Simulation summary

r²SCAN-D4//PBE0-D3(BJ) predicts that the gas-phase reaction Al(allyl)Cl2 → AlCl2 + allyl (remark: not checked against measurements) has a bond dissociation enthalpy at 298 K of 251.0 kJ mol⁻¹.
ωB97M(2)//PBE0-D3(BJ) predicts that the gas-phase reaction YCp2(NHtBu) → YCp2 + NHtBu (remark: not checked against measurements) has a bond dissociation enthalpy at 298 K of 386.5 kJ mol⁻¹.
r²SCAN-D4//PBE0-D3(BJ) gives the gas-phase reaction BMe2(vinyl) → BMe2 + vinyl (remark: not checked against measurements) a bond dissociation enthalpy at 298 K of 440.8 kJ mol⁻¹.
r²SCAN-D4//PBE0-D3(BJ) gives the gas-phase reaction SiF3(NHiPr) → SiF3 + NHiPr (remark: not checked against measurements) a bond dissociation enthalpy at 298 K of 441.5 kJ mol⁻¹.
r²SCAN-D4//PBE0-D3(BJ) gives the gas-phase reaction SrMe2 → SrMe + Me (remark: not checked against measurements) a bond dissociation enthalpy at 298 K of 175.8 kJ mol⁻¹.
ωB97M-V//PBE0-D3(BJ) predicts that the gas-phase reaction SnHI3 → SnI3 + H has a bond dissociation enthalpy at 298 K of 267.2 kJ mol⁻¹, a Gibbs free energy change of the reaction at 298 K and 1 bar of 232 kJ mol⁻¹, a Gibbs free energy change of the reaction at 500 K and 1 bar of 207 kJ mol⁻¹ and a Gibbs free energy change of the reaction at 700 K and 1 bar of 183 kJ mol⁻¹.
PBE0-D3(BJ) gives the gas-phase reaction Co(allyl)(CO)3 → Co(allyl)(CO)2 + CO (remark: this method missed its lab check) a bond dissociation enthalpy at 298 K of 103.1 kJ mol⁻¹ and a reaction entropy at a temperature of 298 K and a pressure of 1 bar of 154 J/(mol K).
ωB97M-V//PBE0-D3(BJ) predicts that the gas-phase reaction MoMeCl5 → MoCl5 + Me has a bond dissociation enthalpy at 298 K of 36.9 kJ mol⁻¹, a Gibbs free energy change of the reaction at 298 K and 1 bar of -11 kJ mol⁻¹, a Gibbs free energy change of the reaction at 500 K and 1 bar of -43 kJ mol⁻¹ and a Gibbs free energy change of the reaction at 700 K and 1 bar of -75 kJ mol⁻¹.
ωB97M(2)//PBE0-D3(BJ) gives the gas-phase reaction LaCp3(CO) → LaCp3 + CO (remark: not checked against measurements) a bond dissociation enthalpy at 298 K of 40.1 kJ mol⁻¹.
CCSD(T)//PBE0-D3(BJ) gives the gas-phase reaction NbCl5(NCMe) → NbCl5 + MeCN (NCMe: acetonitrile) (remark: not checked against measurements) a bond dissociation enthalpy at 298 K of 70.5 kJ mol⁻¹.
PBE0-D3(BJ) gives the gas-phase reaction TiCl3(OMe) → TiCl3 + OMe (remark: not checked against measurements) a bond dissociation enthalpy at 298 K of 373.1 kJ mol⁻¹ and a reaction entropy at a temperature of 298 K and a pressure of 1 bar of 164 J/(mol K).
ωB97M(2)//PBE0-D3(BJ) gives the gas-phase reaction Te(iPr)2 → Te(iPr) + iPr a bond dissociation enthalpy at 298 K of 216.0 kJ mol⁻¹.
PBE0-D3(BJ) gives the gas-phase reaction Ba(allyl)2 → Ba(allyl) + allyl (remark: not checked against measurements) a bond dissociation enthalpy at 298 K of 229.2 kJ mol⁻¹ and a reaction entropy at a temperature of 298 K and a pressure of 1 bar of 165 J/(mol K).
PBE0-D3(BJ) predicts that the gas-phase reaction GeMe2(NMe2)2 → GeMe2(NMe2) + NMe2 (remark: not checked against measurements) has a bond dissociation enthalpy at 298 K of 289.9 kJ mol⁻¹ and a reaction entropy at a temperature of 298 K and a pressure of 1 bar of 200 J/(mol K).
r²SCAN-D4//PBE0-D3(BJ) gives the gas-phase reaction GeMe3(SiMe3) → GeMe3 + SiMe3 a bond dissociation enthalpy at 298 K of 291.6 kJ mol⁻¹.
ωB97M(2)//PBE0-D3(BJ) gives the gas-phase reaction W(CO)5(SMe2) → W(CO)4(SMe2) + CO (remark: this method missed its lab check) a bond dissociation enthalpy at 298 K of 180.0 kJ mol⁻¹.
ωB97M-V//PBE0-D3(BJ) gives the gas-phase reaction Pd(iPrCp)2 → Pd(iPrCp) + iPrCp (remark: not checked against measurements; a ground state's spin is unsure) a bond dissociation enthalpy at 298 K of 239.2 kJ mol⁻¹, a Gibbs free energy change of the reaction at 298 K and 1 bar of 175 kJ mol⁻¹, a Gibbs free energy change of the reaction at 500 K and 1 bar of 129 kJ mol⁻¹ and a Gibbs free energy change of the reaction at 700 K and 1 bar of 84 kJ mol⁻¹.
ωB97M(2)//PBE0-D3(BJ) predicts that the gas-phase reaction InMe2(SMe) → InMe2 + SMe (remark: not checked against measurements) has a bond dissociation enthalpy at 298 K of 308.0 kJ mol⁻¹.
r²SCAN-D4//PBE0-D3(BJ) gives the gas-phase reaction V(NtBu)(OEt)3 → V(NtBu)(OEt)2 + OEt (remark: not checked against measurements) a bond dissociation enthalpy at 298 K of 364.7 kJ mol⁻¹.
r²SCAN-D4//PBE0-D3(BJ) predicts that the gas-phase reaction RuCl3 → RuCl2 + Cl (remark: not checked against measurements; spin-orbit coupling is treated only roughly) has a bond dissociation enthalpy at 298 K of 276.1 kJ mol⁻¹.
ωB97M-V//PBE0-D3(BJ) gives the gas-phase reaction Rh(hfac)3 → Rh(hfac)2 + hfac (hfac: hexafluoroacetylacetonato) (remark: not checked against measurements) a bond dissociation enthalpy at 298 K of 293.9 kJ mol⁻¹, a Gibbs free energy change of the reaction at 298 K and 1 bar of 220 kJ mol⁻¹, a Gibbs free energy change of the reaction at 500 K and 1 bar of 168 kJ mol⁻¹ and a Gibbs free energy change of the reaction at 700 K and 1 bar of 117 kJ mol⁻¹.
r²SCAN-D4//PBE0-D3(BJ) predicts that the gas-phase reaction Ru(C6H6)(cod) → Ru(cod) + C6H6 (cod: 1,5-cyclooctadiene) (remark: not checked against measurements) has a bond dissociation enthalpy at 298 K of 241.7 kJ mol⁻¹.
PBE0-D3(BJ) predicts that the gas-phase reaction Hf(NMe2)3(Me-amd) → Hf(NMe2)3 + Me-amd (Me-amd: N,N'-dimethylacetamidinato) (remark: not checked against measurements) has a bond dissociation enthalpy at 298 K of 451.2 kJ mol⁻¹ and a reaction entropy at a temperature of 298 K and a pressure of 1 bar of 194 J/(mol K).
ωB97M(2)//PBE0-D3(BJ) predicts that the gas-phase reaction In(acnac)3 → In(acnac)2 + acnac (acnac: 4-methylamino-3-penten-2-onato) (remark: not checked against measurements) has a bond dissociation enthalpy at 298 K of 372.4 kJ mol⁻¹.